DFT results

| Crystal | Symmetry | Case | Functional | Result |
|---|---|---|---|---|
| ordered ZrPtGa₀.₅Al₀.₅ | P-6m2 | - | PET-OMat-S (machine-learned potential) | VRH shear modulus G 50.34 GPa; E_Hill 135.3 GPa; C11 267.7 GPa; C12 124.3 GPa; C13 102.9 GPa; C33 158.6 GPa |
| BaBiCuS₃ | Cmcm | - | MACE-MPA-0 (machine-learned potential) | mean atomic volume 25.1 Å³/atom |
| Al₂As₃In₄P₃ | P3m1 | - | GGA-PBEsol | E_form -0.26 eV/atom |
| C8H4N2 | P21/c | at 3 GPa | HSE06+D3 | d_max from H to its first coordination shell 1.079 Å; ΔV/V -15.13 % |
| Fe6Co | R-3m | at 1.5 GPa | HSE06 | density of states N(E) averaged over approximately EF ± 0.2 eV 0.434 states/eV per atom; spin polarisation near the Fermi level -57.61 %; maximum local spin moment 3.003 Bohr magnetons |
| NbO₈Rb₃ | I-42m | - | GGA-PBEsol | mean atomic volume 16.5 Å³/atom |
| BaBiNaO₆Ti | F-43m | ε_biax = +0.5% in the (001) plane | r²SCAN | energy relative to the unstrained structure 0.531 meV atom⁻¹; ⟨σ∥⟩ (tension positive) 1.621 GPa |
| MnAl6 | Cmcm | - | HSE06 | mean atomic volume 15.0 Å³/atom |
| Cr₂S₆Ti | C2/m | +0.75% strain applied along the [010] axis | HSE06 | calculated energy gap 0.00 eV |
| BaSr2O3 | C2/c | - | GGA-PBEsol | bulk modulus B0 86 GPa |
| AlMn₃Ta₂ | Cmmm | - | PBEsol+DMFT | largest long-lived d-shell local moment in the paramagnetic state 0.883 Bohr magnetons; largest instantaneous d-electron local moment 2.070 Bohr magnetons; quasiparticle mass enhancement factor m*/mb 1.812 |
| FeTa₄Zn | P4/mmm | - | HSE06 | calculated energy gap 0.00 eV |
| CrMo₂N₅W₂ | P3m1 | - | MGGAC | density of states N(E) averaged over approximately EF ± 0.4 eV 0.693 states/eV per atom |
| AsCaMgPSr | Cmc2₁ | ε_biax = +3.6% in the (100) plane | GGA-PBEsol | calculated energy gap 1.16 eV |
| Ag₂CrO₂ | P-3m1 | up-up-down spin configuration | GGA-PBEsol | density of states N(E) averaged over approximately EF ± 0.4 eV 0.525 states/eV per atom; spin polarisation near the Fermi level 16.27 %; maximum local spin moment 2.465 Bohr magnetons |
| GePbSn₂ | P-6m2 | ε_biax = -1.6% in the (10-10) plane | r²SCAN | density of states N(E) averaged over approximately EF ± 0.2 eV 0.143 states/eV per atom; energy relative to the unstrained structure 4.794 meV atom⁻¹; ⟨σ∥⟩ (tension positive) -1.384 GPa |
| Ba₂O₄Sn | Fddd | - | r²SCAN | effective mass of electrons 0.43 mₑ |
| BaCu₂Ga₂Y | P-3m1 | +2.4% strain applied along the [1-100] axis | GGA-PBEsol | mean atomic volume 22.2 Å³/atom |
| Ge₂MnSSe₂ | Imm2 | - | r²SCAN | E_form -0.40 eV/atom |
| As₂Cd | I4₁22 | ε_biax = +2% in the (110) plane | LDA | energy relative to the unstrained structure 6.447 meV atom⁻¹; ⟨σ∥⟩ (tension positive) 2.122 GPa |
| F₆MoSr | C2/m | - | GGA-PBEsol | unit-cell parameter a 6.769 Å; b 6.566 Å; length of lattice vector c 5.467 Å; crystallographic density Dx 4.310 g/cm³; mean NN distance 2.019 Å; conventional-cell β 109.3 deg |
| Mn₂V | Fd-3m | - | WC | calculated energy gap 0.00 eV |
| ordered HgS₀.₂₅Se₀.₂₅Te₀.₅ | Ama2 | - | r²SCAN | crystallographic density Dx 7.683 g/cm³; mean NN distance 2.660 Å; unit-cell parameter a 8.947 Å; b 8.946 Å; length of lattice vector c 12.62 Å |
| Mo₂ReS₈Sn | Pmm2 | Pmm2 configuration, 57% heteroatomic pairs | HSEsol | density of states N(E) averaged over approximately EF ± 0.4 eV 0.195 states/eV per atom |